Task: estimate the HSE06 result for ZrPtAl (P-62c).
Answer: electronic density of states near the Fermi level (within about 0.4 eV) 0.296 states/eV per atom

Task: estimate the PBEsol result for MgMnSi(100) (#129) (7.6 Å thick layer).
Answer: magnetic moment per atom 0.7 μB per atom

Q: What does OFR2 give for Hg substituting for In in AuAg2In (I-4m2) (1 in 8)?
A: The electronic density of states near the Fermi level (within about 0.4 eV) is 0.313 states/eV per atom.

Task: estimate the optB88-vdW result for a free-standing 2D crystal of AgP2VS6 (#13) (2-layer slab) (remark: not the ground state).
Answer: electronic density of states near the Fermi level (within about 0.2 eV) 0.248 states/eV per atom, spin polarization P close to the Fermi level 97.50 % and maximum local spin moment 1.838 μ_B

Q: What does HSE06 give for the (010) surface of Pb4SnS3Se2 (Cm) (6.3 Å film)?
A: The valence band maximum below the vacuum level is 4.7 eV.

Task: estimate the HISS+SOC result for a silicon-for-oxygen substitution (Si_O) (4-fold site) in PbO2 (#62) (1 out of 16) (remark: doubtful: the average over energy may be far from the value at the Fermi level itself, and can even change the other way).
Answer: electronic density of states near the Fermi level (within about 0.4 eV) 0.009 states/eV per atom

Task: estimate the HISS result for AgCd2AlSe4(100) (#121) (9.0 Å thick layer).
Answer: calculated min. direct gap 2.486 eV

Task: estimate the HSE06 result for HfZr3V2N6 (#2).
Answer: electronic density of states near the Fermi level (within about 0.4 eV) 0.332 states/eV per atom

Task: estimate the MACE-MPA-0+D3(BJ) (machine-learned potential) result for a free-standing 2D crystal of In2TeSe (#186) (2-layer slab).
Answer: cleavage energy Ecl 0.3 J m-2

Task: estimate the HSE06 result for CsKZnSn (#11).
Answer: calculated widest gap in the density of states around EF 0.578 eV and calculated highest occupied to lowest unoccupied eigenvalue gap 0.578 eV

Task: estimate the HSE06 result for PtAg3(100) (#139) (6.1 Å thick layer).
Answer: electronic density of states near the Fermi level (within about 0.2 eV) 0.249 states/eV per atom

Task: estimate the HSE06 result for a neutral selenium-on-sulfur antisite defect (Se_S) (site 1 of 2) in Ge7S2Se2Te3 (#8) (56-atom supercell, elemental reference states) (remark: doubtful: it includes the strain energy of another functional's geometry).
Answer: defect formation enthalpy ΔHf -0.1 eV

Task: estimate the PBEsol result for LaBiO3 (#62).
Answer: volume 17 Å3/atom

Task: estimate the r²SCAN+D4 result for Ga substituting for Cd (site 1 of 3) in Cd3HgZn2S6 (P3m1) (1 in 12).
Answer: energy of substitution 1.0 eV

Task: estimate the WC result for BeZnS2(100) (#33) (12.4 Å thick layer) (remark: doubtful: it includes the strain energy of another functional's geometry).
Answer: specific surface energy 0.7 J m-2

Q: What does HSE06 give for BaN3Cl(010) (#11) (4.4 Å thick layer)?
A: The calculated bandgap energy is 5.7 eV.

Task: estimate the r²SCAN+SOC result for B2 PdCu (remark: doubtful: the average over energy may be far from the value at the Fermi level itself, and can even change the other way).
Answer: electronic density of states near the Fermi level (within about 0.4 eV) 0.965 states/eV per atom

Q: What does r²SCAN+rVV10 give for MgRuCoGe (#216)?
A: The calculated bandgap energy is 0.0 eV.

Task: estimate the HSEsol result for Ti2C (#141).
Answer: electronic density of states near the Fermi level (within about 0.4 eV) 0.329 states/eV per atom

Task: estimate the LDA result for Te2AsPS (#12).
Answer: Voigt–Reuss–Hill shear modulus 26.30 GPa, Young's modulus E in the Hill approximation 65.33 GPa, maximum phonon frequency at Γ (simulation cell) 303.9 cm⁻¹ and Hill-averaged Poisson ratio 0.242

Q: What does r2SCAN give for Al2S3(100) (#12) (7.4 Å thick layer)?
A: The valence band maximum below the vacuum level is 6.5 eV.

Task: estimate the r²SCAN+rVV10 result for the neutral gallium vacancy (V_Ga) (site 1 of 2) in CrGa2AlO6 (#146) (40-atom supercell, elemental reference states).
Answer: defect formation enthalpy ΔHf 6.0 eV

Q: What does r2SCAN give for VRu4Ge3 (I4/mmm)?
A: The lattice parameter along the a axis is 4.239 angstrom and the c is 12.05 angstrom.

Q: What does r²SCAN+rVV10 give for NbCr2Se6 (C2/m)?
A: The electronic density of states near the Fermi level (within about 0.4 eV) is 0.359 states/eV per atom, the spin polarization P close to the Fermi level is 43.03 % and the maximum local spin moment is 2.961 μ_B.